compound & system & functional & remark & result \\
\hline
adsorbed CoH(PF$_{3}$) on Al/Co-terminated CoAl(110) & - & RPBE//rev-vdW-DF2 & the same calculation in rev-vdW-DF2 missed its lab check; a ligand is bound by another atom than usual; the program warned about an electronic state; some starts fell apart, so it may be short-lived & formation energy relative to Co(s), HF(g), PH$_{3}$(g) and H$_{2}$(g) -1.40 eV \\
SiH$_{2}$F* on the Si-terminated hexagonal MoSi$_{2}$(10-11) surface & - & optB88-vdW//rev-vdW-DF2 & the same calculation in rev-vdW-DF2 missed its lab check; the surface itself rearranges; a pose with a barely broken bond is lower; some starts fell apart, so it may be short-lived & formation energy E$_{f}$ with respect to gaseous HF, SiH$_{4}$ and H$_{2}$ -1.79 eV \\
CH$_{3}$CCH$_{3}$ adspecies on the Si termination of NiSi$_{2}$(111) & - & rev-vdW-DF2 & this method missed its lab check & formation energy w.r.t. CH$_{4}$(g) + H$_{2}$(g) 2.34 eV \\
O at an interstitial site in low-density amorphous InGaZnO$_{4}$, ρ = 5.53 g cm⁻³ & at a site where it rests at charge 0 as a peroxide ion, with O bonded to Zn at 2.06 Å, Ga at 2.23 Å, In at 2.43 Å, and O bonded to Zn at 2.03 Å, In at 2.19 Å, Fermi level at the conduction band minimum, against ½O2 & DD-PBE0 & a learned potential made the glass; not checked against measurements, and a related check on crystals missed; one site in one model & defect formation energy, q = 0 0.88 eV; defect formation energy, q = -2 -1.90 eV \\
MoH2Cp adsorbed on Mo/N-terminated β-Mo2N(001) & - & RPBE//rev-vdW-DF2 & the same calculation in rev-vdW-DF2 missed its lab check & formation energy w.r.t. Mo(s) + CH$_{4}$(g) + H$_{2}$(g) 5.43 eV \\
atomic H adsorbed on Ni/Si-terminated NiSi(010) (axes b < a < c) & - & optB88-vdW//rev-vdW-DF2 & the same calculation in rev-vdW-DF2 missed its lab check & formation energy with H$_{2}$(g) as the reference state -0.45 eV \\
peroxide O-O bond arising from self-trapping of holes (net charge +2) in amorphous In-Ga-Zn-O with [In]:[Ga]:[Zn] = 2:1:1 & on atoms within a few Å of an O site at the VBM, initially bonded to Zn (1.92 Å), In (2.06 Å) and In (2.13 Å), E$_{F}$ at the CBM, relative to the pristine film & DD-PBE0 & a learned potential made the glass; not checked against measurements, and a related check on crystals missed; one site in one model & defect formation energy, q = +2 3.62 eV \\
F interstitial in amorphous In-Zn-O (In:Zn = 1:5) & fluoride site in the -1 state, F bound to 3 Zn (2.04, 2.16, 2.33 Å), E$_{F}$ at the CB edge, vs. ½F$_{2}$ & DD-PBE0 & a learned potential made the glass; not checked against measurements; one site in one model & defect formation energy, q = -1 -3.28 eV \\
O interstitial in amorphous In-Ga-Zn-O (In:Ga:Zn = 1:3:2) & site with a peroxide configuration at q = 0, O–Ga and O–Zn bonds of 1.92 and 2.12 Å on one O and 1.89 and 2.00 Å on the other, respectively, E$_{F}$ at the CBM, referenced to ½O$_{2}$ & HSE06 & a learned potential made the glass; not checked against measurements, and a related check on crystals missed; a single hole may be bound too weakly; one site in one model & defect formation energy, q = -1 0.23 eV \\
adsorbed SiICH$_{3}$ on Si/Ti-terminated Ti$_{5}$Si$_{3}$(0001) & - & RPBE//rev-vdW-DF2 & the same calculation in rev-vdW-DF2 missed its lab check; its magnetic state may differ from rev-vdW-DF2's; the program warned about an electronic state & formation energy relative to CH$_{4}$(g), SiH$_{4}$(g), HI(g) and H$_{2}$(g) -1.31 eV \\
cyclo[CCHCHCHCH](ads) on Mo$_{5}$Si$_{3}$(110), Si-terminated & - & r²SCAN+rVV10//rev-vdW-DF2 & the same calculation in rev-vdW-DF2 missed its lab check & formation energy w.r.t. CH$_{4}$(g) + H$_{2}$(g) 6.08 eV \\
adsorbed Rh(C$_{2}$H$_{5}$)F$_{3}$ on Al/Rh-terminated RhAl(110) & - & optB88-vdW//rev-vdW-DF2 & the same calculation in rev-vdW-DF2 missed its lab check & formation energy relative to Rh(s), CH$_{4}$(g), HF(g) and H$_{2}$(g) -0.62 eV \\
an O vacancy holding one H in amorphous In-Zn oxide (In:Zn = 5:1) & mean over sites, Fermi level at the conduction band minimum, against ½O2 and ½H2 & DD-PBE0 & a learned potential made the glass; not checked against measurements; some of its traps are shallow in r2SCAN, and may ionise in a larger cell & defect formation energy, q = -1 4.37 eV \\
CF adsorbed on Rh(111) & - & RPBE//rev-vdW-DF2 & the same calculation in rev-vdW-DF2 missed its lab check & formation energy E$_{f}$ with respect to gaseous CH$_{4}$, HF and H$_{2}$ 1.61 eV \\
Ni(cyclo[CCHCHCHCH])(CH2CHCH2) adsorbed on Al/Ni-terminated NiAl(110) precovered with 0.6 Ni(Cp) per nm² & surface cell area 1.64 nm² & RPBE//rev-vdW-DF2 & the same calculation in rev-vdW-DF2 missed its lab check on clean surfaces & formation energy w.r.t. Ni(s) + CH$_{4}$(g) + H$_{2}$(g) 11.23 eV \\
MoO(ads) on C-precovered Mo(110) with an C areal density of 7.1 × 10^14 cm⁻² & surface cell area 1.12 nm² & rev-vdW-DF2 & this method missed its lab check on clean surfaces; the surface itself rearranges; the layer rearranges into a higher form than its reference, and a lower one may exist; the layer has a lower arrangement that the search missed; the search may have missed a lower arrangement of the layer; may include a further rebuilding of the surface & formation energy w.r.t. Mo(s) + H$_{2}$O(g) + H$_{2}$(g) -2.26 eV; change in E$_{ads}$ with respect to the pristine surface (positive = less strongly bound) -2.01 eV \\
PF_ads on iridium (111) & - & RPBE//rev-vdW-DF2 & the same calculation in rev-vdW-DF2 missed its lab check & formation energy E$_{f}$ with respect to gaseous HF, PH$_{3}$ and H$_{2}$ -2.05 eV \\
SiH$_{2}$_ads on ruthenium (0001) & - & RPBE//rev-vdW-DF2 & the same calculation in rev-vdW-DF2 missed its lab check & formation energy w.r.t. SiH$_{4}$(g) + H$_{2}$(g) -1.60 eV \\
F_O in a-In$_{2}$O$_{3}$ & O site initially coordinated by four In (2.17, 2.18, 2.29, 2.37 Å), Fermi level at the CBM, chemical potentials from ½F$_{2}$ and ½O$_{2}$ & r²SCAN & a learned potential made the glass; not checked against measurements; one site in one model & defect formation energy, q = +1 -2.33 eV \\
O interstitial in amorphous In-Ga-Zn-O (In:Ga:Zn = 2:1:2) & site-averaged, E$_{F}$ at the CBM, relative to ½O$_{2}$ & HISS & a learned potential made the glass; not checked against measurements, and a related check on crystals missed & defect formation energy, q = 0 0.79 eV; defect formation energy, q = -2 -1.48 eV \\
N on O's site in amorphous In-Ga-Zn oxide (In:Ga:Zn = 3:1:1) & at an O site originally bonded to In at 2.12 Å, In at 2.24 Å, In at 2.34 Å, In at 2.37 Å, Fermi level at the conduction band minimum, against ½N2 and ½O2 & DD-PBE0 & a learned potential made the glass; not checked against measurements, and a related check on crystals missed; one site in one model & defect formation energy, q = -1 3.78 eV \\
CH$_{2}$CH_ads on cobalt (0001) & - & r²SCAN+rVV10//rev-vdW-DF2 & the same calculation in rev-vdW-DF2 missed its lab check & formation energy w.r.t. CH$_{4}$(g) + H$_{2}$(g) 2.09 eV \\
amorphous gallium zinc oxide (2:1 Ga:Zn) with one O replaced by F & at an O site with original Ga–O bond lengths of 1.84, 1.86 and 1.89 Å, E$_{F}$ at the CBM, referenced to ½F$_{2}$ and ½O$_{2}$ & HSE06 (relaxed in HSE06) & a learned potential made the glass; not checked against measurements; one site in one model; includes a lasting rearrangement of the glass & defect formation energy, q = -1 1.42 eV \\
interstitial F in amorphous In-Ga-Zn oxide (In:Ga:Zn = 4:1:1) & at a site where it rests at charge -1 as a fluoride ion, with F bonded to In at 2.19 Å, In at 2.25 Å, Fermi level at the conduction band minimum, against ½F2 & HISS & a learned potential made the glass; not checked against measurements; one site in one model; includes a lasting rearrangement of the glass & defect formation energy, q = -1 -3.56 eV \\